Calculated properties

compound; symmetry; system; functional; remark; result
In-Ga-Zn oxide (amorphous, 2:1:2 metal atomic ratio); -; Zn atom (bonded to 4 O at 1.97 to 2.03 Å), defect-free, melt-quenched sample 2; LAK on r²SCAN geometries; "such values missed their lab check; a learned potential made the glass"; ⁶⁷Zn quadrupole coupling C_Q (eQV_zz/h) 13.1 MHz
Ir(111), with a quarter layer of O in fcc hollows (2×2); -; "N atom (in N2; bonded to N) of reacted N2O (split into N2 (on Ir) and O (on Ir)), coverage 0.98 per nm²"; r²SCAN on r²SCAN+rVV10 geometries; other products may be lower; "Bader charge on N in the ground state 0.40 e; Q_Bader of N (final state, incl. core-hole charge) -0.56 e; number of electrons gained by the adsorbate on core-hole formation from Bader analysis, which overestimates the charge transfer 0.96"
the reaction RuO(acac)* → Ru(acac)* + O* on Ru(10-15); -; acac: acetylacetonate; harmonic transition-state theory on rev-vdW-DF2; this method missed its lab check on barriers; "log10 of the forward rate constant in s⁻¹ at 200 °C 6.2; log10 of the forward rate constant in s⁻¹ at 300 °C 7.4; log10 of the forward rate constant in s⁻¹ at 400 °C 8.2; lg(k_rev/s⁻¹) at 300 °C, site-normalised, unit coverages 4.6"
reaction of HfI4 with CH3OH to form Hf(CH3O)I3 and HI in the gas phase; -; -; PW6B95-D3(BJ)//ωB97X-D3(BJ); the same calculation in ωB97M-V missed its lab check on transition metals' reaction enthalpies; heat of reaction ΔH at 298 K -19.4 kJ mol⁻¹
amorphous Al2O3 with 7.2 OH per nm²; -; "reaction [C2H5S]* + MoCl5 → Cl* + [C2H5S]MoCl4 at a full inhibitor layer of ethanethiol (bound by EtSH + OH* → C2H5S* + H2O; 4.5 per nm²), less one molecule per cell,, 1.11 nm² cell, gas at 10 Pa"; transition-state theory on optB88-vdW//r²SCAN+rVV10; "not checked against measurements; from a constrained structure, not a true saddle; one patch of a glass that a learned potential made; the slab has a lower form; with estimated vibrations"; "log10(net TOF / s⁻¹) at 250 °C, without competing reactions 3.9; log10(net TOF / s⁻¹) at 400 °C, without competing reactions 3.3; log10(net TOF / s⁻¹) at 550 °C, without competing reactions 2.5"
amorphous ternary oxide containing indium and gallium in a mole ratio of 1 to 2; -; "Ga atom (bonded to 4 O; to 5 O without the defect; 2.21 Å from the defect) at an O vacancy holding one H (charge -1; as H on metal; the missing O was bonded to 1 In and 3 Ga; nearest metals In at 2.0 Å, Ga at 2.1 Å, Ga at 2.2 Å, Ga at 2.4 Å and Ga at 3.2 Å)"; DFT (r2SCAN); "such values missed their lab check; a learned potential made the glass; metals trap two of the electrons, and in HSE06 such forms are almost never as stable as charge +1"; "⁷¹Ga quadrupolar coupling constant C_Q -19.2 MHz; EFG asymmetry parameter η 0.28"
a-HfO2 slab with 6.7 surface OH per nm²; -; reaction MoCl5 → MoCl4* + Cl*, surface cell area 1.19 nm², p = 10 Pa; transition-state theory on HSE06-D3(BJ)//r²SCAN+rVV10; "r2SCAN+rVV10 missed its lab check on sticking probabilities; one patch of a glass that a learned potential made; other bonds change too"; "log10 of the back-reaction rate constant in s⁻¹ at 250 °C 1.1; log10 of the reaction probability at 250 °C 0.0"
4H-SiC; -; C–F defect pair (C_Si–F_C), 4H polytype, charge +3, on the Si site with 4 C at 1.88 to 1.89 Å and the C site with 4 Si at 1.88 to 1.90 Å, atom: C with 3 C at 1.52 to 1.53 Å, part of the defect; DFT (r2SCAN); -; ground-state Bader charge of C 0.01 e
clean Si(001)-(2×1); -; reaction SiH2Cl2(g) → SiHCl2* + H* (dissociative adsorption) at facing atoms of two dimer rows (bare Si and bare Si), in-plane supercell area 2.36 nm²; HSE06-D3(BJ)//r²SCAN+rVV10; "not checked against measurements; a state with two lone dangling bonds may have a lower, spin-polarized form"; overall reaction energy, from the separated reactants to the product -2.25 eV
amorphous form of InGaZnO4; -; "Ga atom (with a share of the trapped electrons; neighbours O at 1.87, 1.93, 1.97 and 2.28 Å; nearest metal Ga at 2.51 Å; 1.59 Å from the defect) at an O vacancy (charge 0; the missing O was bonded to 1 In and 2 Ga; nearest metals Ga at 1.6 Å, Ga at 1.8 Å, In at 2.3 Å, Zn at 2.9 Å and Zn at 3.0 Å)"; r²SCAN ΔSCF; "not checked against measurements; a learned potential made the glass"; Ga 2p chemical shift in binding energy, referenced to the average of all Ga sites in the defect-free film -0.39 eV
beta-Si3N4; P63/m; Al on Si's site next to interstitial O, in its lowest form at each charge; DD-r²SCAN; "the supercell may bias an open shell's anisotropy; not checked against measurements"; "formation energy shift per percent of tensile biaxial (001) strain, q = +1, at E_F = E_V -233 meV/%; lowest slope of formation energy vs. tensile strain among defect orientations, uniaxial stress along [100], charge +1, Fermi level at the valence band maximum -70 meV/%; max. dE_f/dε over orientations (uniaxial stress ∥ [100], tensile ε > 0, q = +1, E_F = E_VBM) -63 meV/%"
amorphous form of Ga2O3; -; "Ga atom (bonded to 5 O; 2.83 Å from the defect) at interstitial H (charge -1; as H on metal; nearest metals Ga at 1.6 Å, Ga at 2.5 Å, Ga at 2.6 Å, Ga at 2.8 Å and Ga at 3.7 Å)"; DFT (r2SCAN); "not checked against measurements; a learned potential made the glass; usually not the lowest form at this charge; includes a lasting rearrangement of the glass; without the cell's charged background, about 0.2 eV higher per unit of positive charge; with the core hole its sign may differ"; "ΔE_B(Ga 1s, initial state) with respect to the pristine-film Ga average -0.31 eV; initial-state Ga 1s core-level binding energy shift relative to the same atom in the defect-free structure -0.17 eV"